Formula	Symmetry	Theory	Result
cubic perovskite SrNbO3	Pm-3m	SCAN	density of states at the Fermi level 0.237 states/eV per atom
Na2MnF6	Fm-3m	DFT-PBEsol	volume 12.4 Å³ per atom